Computed values

Calculations on the gas-phase oxidative addition (OA) step [Ir(acac)(CO)] + SiH4 → [IrH(SiH3)(acac)(CO)] (acac: acetylacetonate) with PBE0-D3(BJ)//ωB97X-D3(BJ) (remark: the same calculation in ωB97M-V missed its lab check on transition metals' reaction enthalpies) yield a Δ_rH(298 K) of -252.8 kJ mol⁻¹.

Calculations on gaseous Se(NHMe)2 (name: bis(methylamido)selenium) with PBE0-D3(BJ)//ωB97X-D3(BJ) (remark: not checked against measurements) yield a vertical ionization potential of 8.35 eV and an adiabatic ionization potential of 7.47 eV.

Calculations on a full inhibitor layer of butylsilane (bound by SiH3(nBu) + H* → SiC4H11* + H2) on amorphous Al2O3 with 7.2 OH per nm² (1.11 nm² cell, 2.7 molecules per nm²) with r2SCAN+rVV10 (remark: this method missed its lab check on layers' densities and losses; one patch of a glass that a learned potential made; sensitive to the site; the slab has a lower form) yield a mean ΔE_r per molecule of -1.44 eV and a ΔE_rxn for re-adsorbing the most weakly bound molecule of -1.21 eV.

Calculations on gaseous HfH2⁻ (doublet, anion of: hafnium dihydride) with ωB97X-D3(BJ) yield a harmonic frequency 1 of 3 (lowest to highest) of 340 cm^-1, a harmonic frequency 2 of 3 (lowest to highest) of 1333 cm^-1 and a harmonic frequency 3 of 3 (lowest to highest) of 1448 cm^-1.

With RPBE//rev-vdW-DF2, we obtain for the reaction cyclo[CH2CH2CH2CH2CH2CH]* → cyclo[CH2CH2CH2CH2CHCH]* + H* on Mo(321) a transition-state energy relative to the adsorbed reactant of 0.36 eV.

Calculations on the reaction Si-O + NH3 → Si-NH2 + H-O of one molecule with one Si-O bond in amorphous SiO2 with one OH group per six Si atoms (Si36O75H6 model) (at one 1.63 Å bond picked for a low transition state, with the attacked Si bonded to 4 O, and the leaving O to 2 Si at an angle of 138° to the bond) with r2SCAN+rVV10 (remark: the glass is a bond-switching model) yield a theoretical E_g (Γ point, unreacted cell without the molecule) of 6.21 eV, a theoretical E_g (supercell, Γ, pre-reaction complex) of 5.73 eV, a theoretical E_g (Γ point, TS) of 5.28 eV and a theoretical Γ-point electronic gap of the cell in the reaction's final state of 5.58 eV.

With r2SCAN+rVV10, we obtain for SiH2I2 adsorbed on the α-quartz SiO2 (0001) surface (9.7 geminal silanols nm⁻²) (coverage 0.70 per nm², intact) (remark: this method missed its lab check) a binding energy to the surface (negative if bound) of -0.46 eV.

Calculations on the H-transfer step from adsorbed CH3NH to the Ni(111) surface, CH3NH* → CH2NH* + H* with r2SCAN+rVV10//rev-vdW-DF2 (remark: the same calculation in rev-vdW-DF2 missed its lab check) yield a transition-state energy relative to the adsorbed reactant of 0.71 eV.